DFT results

| formula | space group | system | functional | remark | result |
|---|---|---|---|---|---|
| bixbyite diindium trioxide | - | Sb-for-In substitution (Sb_{In}), most stable geometry for each charge state | HSE06 | not checked against measurements | shift of the defect formation energy on -1.5% hydrostatic volume change, q = +2, Fermi level pinned at the valence band maximum -18 meV; shift of the defect formation energy on +1.5% hydrostatic volume change, q = +2, Fermi level pinned at the valence band maximum 15 meV; formation energy relative to the unstrained crystal at -2% biaxial strain in the (001) plane, most stable orientation, defect charge +2, Fermi energy at the valence band edge 49 meV; formation energy relative to the unstrained crystal at +2% biaxial strain in the (001) plane, most stable orientation, defect charge +2, Fermi energy at the valence band edge 82 meV; formation enthalpy change of the defect in charge state +2 with uniaxial loading along [110] to -1% strain, preferred orientation, Fermi energy at the valence-band edge -15 meV; formation enthalpy change of the defect in charge state +2 with uniaxial loading along [110] to +1% strain, preferred orientation, Fermi energy at the valence-band edge -13 meV |
| the aqueous equilibrium [Zr(OH)4(H2O)2] + NH3 ⇌ [Zr(NH3)(OH)4(H2O)] + H2O | - | - | LC-ωPBE-D3(BJ)/SMD//B3LYP-D4 with no outer waters | not checked against measurements, and ωB97M-V/SMD's mean absolute error on binding constants is 8.1 log units | log K value for the reaction at 25 °C 3.2 |
| zircon-type hafnium(IV) silicate | - | vacancy-H pair (V_{Hf}–H_{i}), charge 0, spin 1/2, about C1 symmetry, nucleus: Hf with 8 O at 1.99 to 2.40 Å, 2.4 Å from the atom with the most spin | HSE06 | this charge is never the stable one | integrated spin magnetization in the atom's Voronoi volume -0.008 electrons; p-orbital spin population in the atom's PAW sphere -0.001 electrons; d-orbital spin population in the atom's PAW sphere -0.007 electrons |
| N2(a) → 2 N(a) step on a NbSi2(10-12) slab with Si termination | - | - | harmonic transition-state theory on rev-vdW-DF2 | this method missed its lab check on barriers; the surface itself rearranges | log10(k_rev/s⁻¹) at 300 °C, per site at unit coverages -10.1 |
| a-In–Ga–Zn–O with cation ratio In:Ga:Zn = 2:1:1 | - | O vacancy holding two H (charge +1; as two H on metals; the missing O was bonded to 1 In, 1 Ga and 2 Zn; nearest metals In at 1.8 Å, Zn at 2.2 Å, Zn at 2.2 Å, Ga at 2.3 Å and Zn at 3.5 Å) | LAK on r²SCAN geometries | not checked against measurements; a learned potential made the glass; the structure isn't a minimum in HSE06; this form is never the stable one in HSE06 | root-mean-square width of the entire electron spin resonance spectrum arising from indium, gallium and hydrogen hyperfine interactions 38.0 mT; residual In, Ga and H hyperfine-induced ESR width without the dominant nucleus (SD of the full spectrum about its centre) 12.7 mT; spin participation ratio (as a fraction of a cell of about 170 atoms) 0.066 |
| carbon (C) | P6_3/mmc | graphite-type, tensile axis ∥ [0001], all other σ_ij = 0 | rev-vdW-DF2 | the same calculation in r2SCAN+rVV10 missed its lab check | theoretical tensile strength, taken at the first true-stress peak 2.21 GPa |
| Ru–TMM bond scission on Ru(0001) (Ru(TMM)(CO)3* → Ru(CO)3* + TMM*) | - | tmm: trimethylenemethane | r²SCAN+rVV10//rev-vdW-DF2 | this method puts whole depositions too far uphill | ΔE of reaction with adsorbates at infinite separation -1.18 eV |
| zinc-blende aluminium arsenide | F-43m | Ru-for-Al substitution (Ru_{Al}), q = +1, no scattering by free electrons or holes | HSE06 (partly with r²SCAN force constants) + T-matrix and Boltzmann transport | the same calculation in r2SCAN missed its lab check on dopants that give free carriers; the defect's scattering is probably a little low | threshold defect concentration (10% decrease in lattice thermal conductivity κ_lat, 300 K) 5.4e+18 per cm³; threshold defect concentration (50% decrease in lattice thermal conductivity κ_lat, 300 K) 7.5e+19 per cm³ |
| amorphous TiO2 with 4.1 OH per 100 Å² of surface | - | reaction O-H* + HfCl4 → O-HfCl3* + HCl at a full inhibitor layer of trimethoxy(propyl)silane (bound by Si(nPr)(OMe)3 + H* → SiC5H13O2* + CH4O; 2.0 per nm²), less one molecule per cell,, cell footprint 1.46 nm², gas pressure set to 10 Pa | transition-state theory on rev-vdW-DF2//r²SCAN+rVV10 | not checked against measurements; an unconfirmed saddle; one patch of a glass that a learned potential made; with estimated vibrations | log₁₀ of the net reaction rate per surface site (s⁻¹) at 150 °C, side reactions ignored 4.0; log₁₀ of the net reaction rate per surface site (s⁻¹) at 250 °C, side reactions ignored 4.1; log₁₀ of the net reaction rate per surface site (s⁻¹) at 350 °C, side reactions ignored 4.1 |
| gaseous GeFBr⁻ | - | doublet, anion of: bromofluorogermylene | ωB97X-D3(BJ) | - | Ge Hirshfeld charge -0.21 e; F Hirshfeld charge -0.35 e; Br Hirshfeld charge -0.43 e; Hirshfeld spin density on Ge 0.87; Hirshfeld spin density on F 0.06; Hirshfeld spin density on Br 0.07 |
| ordered Hf0.5Zr0.5O2 | Pc | O-O pair (O_{i}–O_{i}), polar orthorhombic phase, Hf and Zr in alternate (001) planes, charge -1, spin 1/2, about C1 symmetry, nucleus: O with 1 O at 2.01 Å, 2 Zr at 2.06 to 2.10 Å and 1 Hf at 2.31 Å, part of the defect, 2.01 Å from the atom with the most spin | DD-PBE0 on HSE06 geometries | this charge is never the stable one | isotropic hyperfine parameter a for ¹⁷O -80.9 MHz; A_dip(¹⁷O) (A∥ = A_iso + 2A_dip) -61.0 MHz; ¹⁷O quadrupole coupling constant -6.00 MHz; integrated spin magnetization in the atom's Voronoi volume 0.371 electrons |
| gas-phase dissociative ionization e⁻ + Ru(C4H6)(CO) → Ru(CO) + 1,3-C4H6⁺ + 2 e⁻ | - | ligand: butadiene | PBE0-D3(BJ)//ωB97X-D3(BJ) | not checked against measurements | thermochemical threshold at 0 K 11.26 eV |